Computed values

formula & symmetry & case & method & remark & principal ²⁷Al hyperfine coupling of smallest magnitude [MHz] & aluminum-27 A-tensor principal value ranked second by magnitude [MHz] & largest-magnitude principal value of the ²⁷Al hyperfine tensor [MHz] \\
\hline
α-Al$_{2}$O$_{3}$ & - & pair made of a substitutional Mg impurity at the Al site and a substitutional Si impurity at the Al site, charge +1, spin 1/2, about C1 symmetry, nucleus: Al with 6 O at 1.83 to 1.98 Å, 1.87 Å from the atom with the most spin & HSE & the isotropic part lacks core polarization & -22.0 & -24.6 & -25.1 \\
wurtzite AlN & #186 & pair made of a substitutional B impurity at the Al site and a N self-interstitial, charge +1, spin 1, about Cs symmetry, nucleus: Al with 4 N at 1.84 to 1.89 Å, 2.66 Å from the atom with the most spin, mean of 2 alike & HSE & the ground state is unsure; the isotropic part lacks core polarization & 20.3 & 20.7 & 33.6 \\